SrDyF5 (C2/c) / r2SCAN shifted to the HSE06 gap (remark: 4f levels left out) / direct optical absorption onset E_onset at 1 μm⁻¹ 9.63 eV / calculated absorption edge offset above E_g 0.15 eV / direct optical absorption onset E_onset at 10 μm⁻¹ 10.46 eV / direct-transition absorption coefficient α(589 nm) 0.00 per μm / ideal solar cell efficiency η (thickness L = 0.5 μm, direct absorption) 0.0 %
C24H40N2O4 (P-1) / r2SCAN+rVV10 shifted to the HSE06 gap / direct optical absorption onset E_onset at 1 μm⁻¹ 4.94 eV / calculated absorption edge offset above E_g 0.06 eV / direct optical absorption onset E_onset at 10 μm⁻¹ 5.31 eV / direct-transition absorption coefficient α(589 nm) 0.00 per μm / ideal solar cell efficiency η (thickness L = 0.5 μm, direct absorption) 0.0 %
Cu₂PbCs₂Br₆ (C2/m, No. 12) / r2SCAN+rVV10 shifted to the HSE06 gap / direct optical absorption onset E_onset at 1 μm⁻¹ 2.98 eV / calculated absorption edge offset above E_g 0.26 eV / direct optical absorption onset E_onset at 10 μm⁻¹ 3.38 eV / direct-transition absorption coefficient α(589 nm) 0.00 per μm / ideal solar cell efficiency η (thickness L = 0.5 μm, direct absorption) 4.3 %
GaPm₂SbO₇ (Imma, No. 74) / r2SCAN shifted to the HSE06 gap (remark: 4f levels left out) / direct optical absorption onset E_onset at 1 μm⁻¹ 4.39 eV / calculated absorption edge offset above E_g 0.28 eV / direct optical absorption onset E_onset at 10 μm⁻¹ 5.40 eV / direct-transition absorption coefficient α(589 nm) 0.00 per μm / ideal solar cell efficiency η (thickness L = 0.5 μm, direct absorption) 0.0 %
C₁₆H₈F₄N₂ (C2/c, No. 15) / r2SCAN+rVV10 shifted to the HSE06 gap / direct optical absorption onset E_onset at 1 μm⁻¹ 4.17 eV / calculated absorption edge offset above E_g 0.04 eV / direct optical absorption onset E_onset at 10 μm⁻¹ 4.34 eV / direct-transition absorption coefficient α(589 nm) 0.00 per μm / ideal solar cell efficiency η (thickness L = 0.5 μm, direct absorption) 0.0 %
NpK₃Rb₂O₆ (C2/m, No. 12) / r2SCAN shifted to the HSE06 gap+SOC / direct optical absorption onset E_onset at 1 μm⁻¹ 3.43 eV / calculated absorption edge offset above E_g 0.43 eV / direct optical absorption onset E_onset at 10 μm⁻¹ 4.62 eV / direct-transition absorption coefficient α(589 nm) 0.00 per μm / ideal solar cell efficiency η (thickness L = 0.5 μm, direct absorption) 2.0 %
C₁₀H₈O₄ (C2/c, No. 15) / r2SCAN+rVV10 shifted to the HSE06 gap / direct optical absorption onset E_onset at 1 μm⁻¹ 5.72 eV / calculated absorption edge offset above E_g 0.09 eV / direct optical absorption onset E_onset at 10 μm⁻¹ 5.77 eV / direct-transition absorption coefficient α(589 nm) 0.00 per μm / ideal solar cell efficiency η (thickness L = 0.5 μm, direct absorption) 0.0 %
Zn₂O₃H₃Cl (Pnma, No. 62) / r2SCAN shifted to the HSE06 gap / direct optical absorption onset E_onset at 1 μm⁻¹ 6.13 eV / calculated absorption edge offset above E_g 1.36 eV / direct optical absorption onset E_onset at 10 μm⁻¹ 6.71 eV / direct-transition absorption coefficient α(589 nm) 0.00 per μm / ideal solar cell efficiency η (thickness L = 0.5 μm, direct absorption) 0.0 %
Mg₂LiAtO₆ (R3, No. 146) / r2SCAN shifted to the HSE06 gap / direct optical absorption onset E_onset at 1 μm⁻¹ 3.12 eV / calculated absorption edge offset above E_g 0.18 eV / direct optical absorption onset E_onset at 10 μm⁻¹ 3.46 eV / direct-transition absorption coefficient α(589 nm) 0.00 per μm / ideal solar cell efficiency η (thickness L = 0.5 μm, direct absorption) 3.2 %
K2SrV4O12 (P4/nbm) / r2SCAN shifted to the HSE06 gap / direct optical absorption onset E_onset at 1 μm⁻¹ 4.70 eV / calculated absorption edge offset above E_g 0.10 eV / direct optical absorption onset E_onset at 10 μm⁻¹ 4.77 eV / direct-transition absorption coefficient α(589 nm) 0.00 per μm / ideal solar cell efficiency η (thickness L = 0.5 μm, direct absorption) 0.0 %
BiSO₃F (P2₁/m, No. 11) / r2SCAN shifted to the HSE06 gap / direct optical absorption onset E_onset at 1 μm⁻¹ 4.81 eV / calculated absorption edge offset above E_g 0.18 eV / direct optical absorption onset E_onset at 10 μm⁻¹ 5.45 eV / direct-transition absorption coefficient α(589 nm) 0.00 per μm / ideal solar cell efficiency η (thickness L = 0.5 μm, direct absorption) 0.0 %
IrFr₃F₆ (C2/m, No. 12) / r2SCAN shifted to the HSE06 gap+SOC / direct optical absorption onset E_onset at 1 μm⁻¹ 5.68 eV / calculated absorption edge offset above E_g 2.08 eV / direct optical absorption onset E_onset at 10 μm⁻¹ 8.00 eV / direct-transition absorption coefficient α(589 nm) 0.00 per μm / ideal solar cell efficiency η (thickness L = 0.5 μm, direct absorption) 0.0 %
C₂₃H₁₄O₃ (P-1, No. 2) / r2SCAN+rVV10 shifted to the HSE06 gap / direct optical absorption onset E_onset at 1 μm⁻¹ 3.26 eV / calculated absorption edge offset above E_g 0.04 eV / direct optical absorption onset E_onset at 10 μm⁻¹ 3.32 eV / direct-transition absorption coefficient α(589 nm) 0.00 per μm / ideal solar cell efficiency η (thickness L = 0.5 μm, direct absorption) 2.1 %
Rb3AgO3 (P-1) / r2SCAN shifted to the HSE06 gap / direct optical absorption onset E_onset at 1 μm⁻¹ 2.85 eV / calculated absorption edge offset above E_g 0.00 eV / direct optical absorption onset E_onset at 10 μm⁻¹ 2.92 eV / direct-transition absorption coefficient α(589 nm) 0.00 per μm / ideal solar cell efficiency η (thickness L = 0.5 μm, direct absorption) 6.4 %
Ga₂MnCl₄ (Pbam, No. 55) / r2SCAN+U+rVV10 shifted to the HSE06 gap / direct optical absorption onset E_onset at 1 μm⁻¹ 3.39 eV / calculated absorption edge offset above E_g 0.14 eV / direct optical absorption onset E_onset at 10 μm⁻¹ 4.20 eV / direct-transition absorption coefficient α(589 nm) 0.00 per μm / ideal solar cell efficiency η (thickness L = 0.5 μm, direct absorption) 1.8 %
Tl2SrBe2F8 (C2) / r2SCAN shifted to the HSE06 gap+SOC / direct optical absorption onset E_onset at 1 μm⁻¹ 5.67 eV / calculated absorption edge offset above E_g 0.24 eV / direct optical absorption onset E_onset at 10 μm⁻¹ 5.67 eV / direct-transition absorption coefficient α(589 nm) 0.00 per μm / ideal solar cell efficiency η (thickness L = 0.5 μm, direct absorption) 0.0 %
Ba₂GeO₄ (barium orthogermanate) (P2₁/m, No. 11) / r2SCAN shifted to the HSE06 gap / direct optical absorption onset E_onset at 1 μm⁻¹ 5.69 eV / calculated absorption edge offset above E_g 0.09 eV / direct optical absorption onset E_onset at 10 μm⁻¹ 6.48 eV / direct-transition absorption coefficient α(589 nm) 0.00 per μm / ideal solar cell efficiency η (thickness L = 0.5 μm, direct absorption) 0.0 %
C₁₃H₁₇BrO₅S (P2₁, No. 4) / r2SCAN+rVV10 shifted to the HSE06 gap / direct optical absorption onset E_onset at 1 μm⁻¹ 5.26 eV / calculated absorption edge offset above E_g 0.14 eV / direct optical absorption onset E_onset at 10 μm⁻¹ 5.31 eV / direct-transition absorption coefficient α(589 nm) 0.00 per μm / ideal solar cell efficiency η (thickness L = 0.5 μm, direct absorption) 0.0 %
Er₂CuS₂O₁₄Te₂ (P-1, No. 2) / r2SCAN shifted to the HSE06 gap (remark: 4f levels left out) / direct optical absorption onset E_onset at 1 μm⁻¹ 4.70 eV / calculated absorption edge offset above E_g 0.37 eV / direct optical absorption onset E_onset at 10 μm⁻¹ 6.57 eV / direct-transition absorption coefficient α(589 nm) 0.00 per μm / ideal solar cell efficiency η (thickness L = 0.5 μm, direct absorption) 0.0 %
triclinic FeVO4 (P-1) / r2SCAN+U shifted to the HSE06 gap / direct optical absorption onset E_onset at 1 μm⁻¹ 3.61 eV / calculated absorption edge offset above E_g 0.03 eV / direct optical absorption onset E_onset at 10 μm⁻¹ 3.83 eV / direct-transition absorption coefficient α(589 nm) 0.00 per μm / ideal solar cell efficiency η (thickness L = 0.5 μm, direct absorption) 0.8 %
PmCaKBr₆ (P-31c, No. 163) / r2SCAN+rVV10 shifted to the HSE06 gap (remark: 4f levels left out) / direct optical absorption onset E_onset at 1 μm⁻¹ 5.56 eV / calculated absorption edge offset above E_g 0.08 eV / direct optical absorption onset E_onset at 10 μm⁻¹ 5.66 eV / direct-transition absorption coefficient α(589 nm) 0.00 per μm / ideal solar cell efficiency η (thickness L = 0.5 μm, direct absorption) 0.0 %
MgKHBr₂ (P4/mmm, No. 123) / r2SCAN shifted to the HSE06 gap / direct optical absorption onset E_onset at 1 μm⁻¹ 4.21 eV / calculated absorption edge offset above E_g 0.33 eV / direct optical absorption onset E_onset at 10 μm⁻¹ 5.83 eV / direct-transition absorption coefficient α(589 nm) 0.00 per μm / ideal solar cell efficiency η (thickness L = 0.5 μm, direct absorption) 0.0 %
TaGdNaKO₅ (P4/nmm, No. 129) / r2SCAN shifted to the HSE06 gap / direct optical absorption onset E_onset at 1 μm⁻¹ 6.08 eV / calculated absorption edge offset above E_g 1.22 eV / direct optical absorption onset E_onset at 10 μm⁻¹ 6.38 eV / direct-transition absorption coefficient α(589 nm) 0.00 per μm / ideal solar cell efficiency η (thickness L = 0.5 μm, direct absorption) 0.0 %
LiLuC₂N₄ (Pbcn, No. 60) / r2SCAN shifted to the HSE06 gap / direct optical absorption onset E_onset at 1 μm⁻¹ 5.17 eV / calculated absorption edge offset above E_g 0.26 eV / direct optical absorption onset E_onset at 10 μm⁻¹ 5.55 eV / direct-transition absorption coefficient α(589 nm) 0.00 per μm / ideal solar cell efficiency η (thickness L = 0.5 μm, direct absorption) 0.0 %
NaAuI₄O₁₂ (P1, No. 1) / r2SCAN shifted to the HSE06 gap / direct optical absorption onset E_onset at 1 μm⁻¹ 3.64 eV / calculated absorption edge offset above E_g 0.04 eV / direct optical absorption onset E_onset at 10 μm⁻¹ 3.83 eV / direct-transition absorption coefficient α(589 nm) 0.00 per μm / ideal solar cell efficiency η (thickness L = 0.5 μm, direct absorption) 0.7 %
brenkite (Ca₂CO₃F₂) / r2SCAN shifted to the HSE06 gap / direct optical absorption onset E_onset at 1 μm⁻¹ 7.44 eV / calculated absorption edge offset above E_g 0.05 eV / direct optical absorption onset E_onset at 10 μm⁻¹ 8.46 eV / direct-transition absorption coefficient α(589 nm) 0.00 per μm / ideal solar cell efficiency η (thickness L = 0.5 μm, direct absorption) 0.0 %
BaSi(AsO4)2 (C2/m) / r2SCAN shifted to the HSE06 gap / direct optical absorption onset E_onset at 1 μm⁻¹ 5.94 eV / calculated absorption edge offset above E_g 0.31 eV / direct optical absorption onset E_onset at 10 μm⁻¹ 7.04 eV / direct-transition absorption coefficient α(589 nm) 0.00 per μm / ideal solar cell efficiency η (thickness L = 0.5 μm, direct absorption) 0.0 %
C11H13NO3S (P-1) / r2SCAN+rVV10 shifted to the HSE06 gap / direct optical absorption onset E_onset at 1 μm⁻¹ 4.81 eV / calculated absorption edge offset above E_g 0.22 eV / direct optical absorption onset E_onset at 10 μm⁻¹ 4.93 eV / direct-transition absorption coefficient α(589 nm) 0.00 per μm / ideal solar cell efficiency η (thickness L = 0.5 μm, direct absorption) 0.0 %
MoBi₆O₁₂ (R-3, No. 148) / r2SCAN shifted to the HSE06 gap / direct optical absorption onset E_onset at 1 μm⁻¹ 3.03 eV / calculated absorption edge offset above E_g 0.33 eV / direct optical absorption onset E_onset at 10 μm⁻¹ 3.18 eV / direct-transition absorption coefficient α(589 nm) 0.00 per μm / ideal solar cell efficiency η (thickness L = 0.5 μm, direct absorption) 3.9 %
TbTl₃As₂O₆ (P-3m1, No. 164) / r2SCAN shifted to the HSE06 gap (remark: 4f levels left out) / direct optical absorption onset E_onset at 1 μm⁻¹ 3.60 eV / calculated absorption edge offset above E_g 0.10 eV / direct optical absorption onset E_onset at 10 μm⁻¹ 4.01 eV / direct-transition absorption coefficient α(589 nm) 0.00 per μm / ideal solar cell efficiency η (thickness L = 0.5 μm, direct absorption) 0.9 %
C₁₂H₂₄Cl₄CuN₆O₈S₂ (P-1, No. 2) / r2SCAN+rVV10 shifted to the HSE06 gap / direct optical absorption onset E_onset at 1 μm⁻¹ 4.89 eV / calculated absorption edge offset above E_g 1.70 eV / direct optical absorption onset E_onset at 10 μm⁻¹ 5.03 eV / direct-transition absorption coefficient α(589 nm) 0.00 per μm / ideal solar cell efficiency η (thickness L = 0.5 μm, direct absorption) 0.1 %
NASICON-type NaHf₂As₃O₁₂ / r2SCAN shifted to the HSE06 gap / direct optical absorption onset E_onset at 1 μm⁻¹ 6.91 eV / calculated absorption edge offset above E_g 0.71 eV / direct optical absorption onset E_onset at 10 μm⁻¹ 7.25 eV / direct-transition absorption coefficient α(589 nm) 0.00 per μm / ideal solar cell efficiency η (thickness L = 0.5 μm, direct absorption) 0.0 %